Calculated properties

HISS gives O vacancy close to the Si(001)/Si$_4$O$_5$N$_2$ interface (0.6 Å into the amorphous Si4O5N2 from interface 1, at a site bonded to 2 Si) (remark: one site in one model; the same calculation in HSE06 missed its lab check) an effective correlation energy U_eff at charge state +1 of -0.41 eV, an effective correlation energy U_eff at charge state 0 of 2.12 eV and an effective correlation energy U_eff at charge state -1 of 0.57 eV.